First-principles data

At the r²SCAN+rVV10 level, YAuBi2 (I4/mmm) shows a Bader volume averaged over Y sites of 16.9 Å^3, a Bader volume averaged over Au sites of 23.9 Å^3 and a Bader volume averaged over Bi sites of 31.3 Å^3. At the r2SCAN level, the Ca-Au-Ga compound Ca$_8$AuGa$_2$ (C2/m, #12) shows a Bader volume averaged over Ca sites of 18.8 Å^3, a Bader volume averaged over Au sites of 66.7 Å^3 and a Bader volume averaged over Ga sites of 59.4 Å^3. At the r2SCAN level, the lanthanum tin carbide La$_5$Sn$_2$C$_2$ (Pbam, #55) shows a Bader volume averaged over La sites of 27.0 Å^3, a Bader volume averaged over Sn sites of 43.3 Å^3 and a Bader volume averaged over C sites of 17.0 Å^3. According to r2SCAN, Rb$_2$ClF$_6$ (I4/mmm, #139) has a Bader volume averaged over Rb sites of 25.1 Å^3, a Bader volume averaged over Cl sites of 10.1 Å^3 and a Bader volume averaged over F sites of 16.0 Å^3. At the r²SCAN+U+rVV10 level, the cesium cobalt oxide Cs$_3$CoO$_3$ (Cmcm, #63) shows a Bader volume averaged over Cs sites of 34.1 Å^3, a Bader volume averaged over Co sites of 14.3 Å^3 and a Bader volume averaged over O sites of 18.2 Å^3. At the r2SCAN level, the Y-Mg-Pd compound YMg$_5$Pd$_6$ (P2/m, #10) shows a Bader volume averaged over Y sites of 13.9 Å^3, a Bader volume averaged over Mg sites of 5.7 Å^3 and a Bader volume averaged over Pd sites of 26.5 Å^3. According to r2SCAN, cotunnite HfO$_2$ has a Bader volume averaged over Hf sites of 9.4 Å^3 and a Bader volume averaged over O sites of 10.1 Å^3. At the r²SCAN+rVV10 level, TlScSe2 (R-3m) shows a Bader volume averaged over Tl sites of 28.8 Å^3, a Bader volume averaged over Sc sites of 10.9 Å^3 and a Bader volume averaged over Se sites of 31.4 Å^3. According to r²SCAN+rVV10, Fr2RbScAt6 (Fm-3m) has a Bader volume averaged over Fr sites of 53.2 Å^3, a Bader volume averaged over Rb sites of 26.6 Å^3, a Bader volume averaged over Sc sites of 11.8 Å^3 and a Bader volume averaged over At sites of 62.1 Å^3. At the r²SCAN+rVV10 level, TbSeBr (Pmmn, #59) shows a Bader volume averaged over Tb sites of 16.8 Å^3, a Bader volume averaged over Se sites of 35.8 Å^3 and a Bader volume averaged over Br sites of 39.3 Å^3. At the r2SCAN level, ErMoO$_4$Cl (C2/m, #12) shows a Bader volume averaged over Er sites of 12.7 Å^3, a Bader volume averaged over Mo sites of 10.9 Å^3, a Bader volume averaged over O sites of 15.7 Å^3 and a Bader volume averaged over Cl sites of 30.1 Å^3. According to r2SCAN, the Pd-Au-Zn compound Pd$_2$AuZn$_6$ (P$\bar{6}$2m, #189) has a Bader volume averaged over Pd sites of 17.7 Å^3, a Bader volume averaged over Au sites of 20.1 Å^3 and a Bader volume averaged over Zn sites of 12.8 Å^3. At the r²SCAN+rVV10 level, Ca$_6$SiBi$_2$ (P$\bar{6}$2m, #189) shows a Bader volume averaged over Ca sites of 17.5 Å^3, a Bader volume averaged over Si sites of 54.4 Å^3 and a Bader volume averaged over Bi sites of 58.6 Å^3. At the r²SCAN+rVV10 level, the barium bismuth phosphide Ba$_8$BiP$_4$ (F$\bar{4}$3m, #216) shows a Bader volume averaged over Ba sites of 39.2 Å^3, a Bader volume averaged over Bi sites of 94.8 Å^3 and a Bader volume averaged over P sites of 48.5 Å^3. At the r²SCAN+U level, the sodium nickel iridium oxide Na$_2$NiIrO$_4$ (P2/m, #10) shows a Bader volume averaged over Na sites of 7.5 Å^3, a Bader volume averaged over Ni sites of 9.1 Å^3, a Bader volume averaged over Ir sites of 12.8 Å^3 and a Bader volume averaged over O sites of 12.2 Å^3. According to r²SCAN+U, Rb3BaNi2F9 (P-3m1) has a Bader volume averaged over Rb sites of 24.7 Å^3, a Bader volume averaged over Ba sites of 24.6 Å^3, a Bader volume averaged over Ni sites of 8.9 Å^3 and a Bader volume averaged over F sites of 14.9 Å^3. According to r2SCAN, the Ca-Y-Sn compound Ca$_3$Y$_3$Sn$_4$ (Amm2, #38) has a Bader volume averaged over Ca sites of 16.2 Å^3, a Bader volume averaged over Y sites of 24.2 Å^3 and a Bader volume averaged over Sn sites of 43.6 Å^3. According to r2SCAN, CoIr2Ga3 (P4/mmm) has a Bader volume averaged over Co sites of 12.0 Å^3, a Bader volume averaged over Ir sites of 18.0 Å^3 and a Bader volume averaged over Ga sites of 10.4 Å^3. At the r²SCAN+rVV10 level, DyTb2Rb3Te6 (C2/m) shows a Bader volume averaged over Rb sites of 29.6 Å^3, a Bader volume averaged over Tb sites of 18.5 Å^3, a Bader volume averaged over Dy sites of 18.1 Å^3 and a Bader volume averaged over Te sites of 49.6 Å^3. At the r2SCAN level, the Cr-Rh-Pt compound CrRh$_4$Pt$_4$ (I4/mmm, #139) shows a Bader volume averaged over Cr sites of 9.2 Å^3, a Bader volume averaged over Rh sites of 13.9 Å^3 and a Bader volume averaged over Pt sites of 16.1 Å^3. According to r2SCAN, the iron ruthenium silicide FeRuSi$_2$ (P4/mmm, #123) has a Bader volume averaged over Fe sites of 10.9 Å^3, a Bader volume averaged over Ru sites of 14.8 Å^3 and a Bader volume averaged over Si sites of 9.8 Å^3. According to r2SCAN, SrCaCuGe$_2$Si (Fmmm, #69) has a Bader volume averaged over Sr sites of 18.9 Å^3, a Bader volume averaged over Ca sites of 15.1 Å^3, a Bader volume averaged over Cu sites of 19.9 Å^3, a Bader volume averaged over Ge sites of 27.3 Å^3 and a Bader volume averaged over Si sites of 25.3 Å^3. According to r²SCAN+U, the lithium plutonium fluoride LiPuF$_6$ (R$\bar{3}$, #148) has a Bader volume averaged over Li sites of 2.9 Å^3, a Bader volume averaged over Pu sites of 14.6 Å^3 and a Bader volume averaged over F sites of 15.4 Å^3. At the r2SCAN level, the Zr-Zn-Ga compound Zr$_3$Zn$_3$Ga$_2$ (Cmcm, #63) shows a Bader volume averaged over Zr sites of 16.3 Å^3, a Bader volume averaged over Zn sites of 17.8 Å^3 and a Bader volume averaged over Ga sites of 19.4 Å^3. According to r2SCAN, Zr3CrMn8 (P1) has a Bader volume averaged over Zr sites of 16.0 Å^3, a Bader volume averaged over Cr sites of 15.8 Å^3 and a Bader volume averaged over Mn sites of 16.3 Å^3. At the r2SCAN level, Sc2AgAu (P4/mmm) shows a Bader volume averaged over Sc sites of 11.5 Å^3, a Bader volume averaged over Ag sites of 26.9 Å^3 and a Bader volume averaged over Au sites of 28.6 Å^3. According to r2SCAN, the La-Cu-In compound LaCuIn$_4$ (Cmcm, #63) has a Bader volume averaged over La sites of 24.6 Å^3, a Bader volume averaged over Cu sites of 16.9 Å^3 and a Bader volume averaged over In sites of 25.2 Å^3. According to r2SCAN, the Ba-Ir-Pd-Al compound Ba$_2$IrPdAl$_4$ (Amm2, #38) has a Bader volume averaged over Ba sites of 29.2 Å^3, a Bader volume averaged over Ir sites of 41.0 Å^3, a Bader volume averaged over Pd sites of 33.9 Å^3 and a Bader volume averaged over Al sites of 15.4 Å^3. At the r²SCAN+rVV10 level, the lithium mercury iodide LiHgI$_3$ (Cmc2$_1$, #36) shows a Bader volume averaged over Li sites of 4.2 Å^3, a Bader volume averaged over Hg sites of 27.1 Å^3 and a Bader volume averaged over I sites of 47.3 Å^3. At the r2SCAN level, the lanthanum manganese silicide LaMn$_3$Si$_2$ (C2/m, #12) shows a Bader volume averaged over La sites of 22.5 Å^3, a Bader volume averaged over Mn sites of 14.1 Å^3 and a Bader volume averaged over Si sites of 21.7 Å^3. At the r2SCAN level, the La-Cu compound LaCu$_6$ (P2$_1$/c, #14) shows a Bader volume averaged over La sites of 20.0 Å^3 and a Bader volume averaged over Cu sites of 14.1 Å^3. According to r2SCAN, the rhodium indium phosphide Rh$_2$InP (Pmmn, #59) has a Bader volume averaged over Rh sites of 16.8 Å^3, a Bader volume averaged over In sites of 18.9 Å^3 and a Bader volume averaged over P sites of 12.9 Å^3.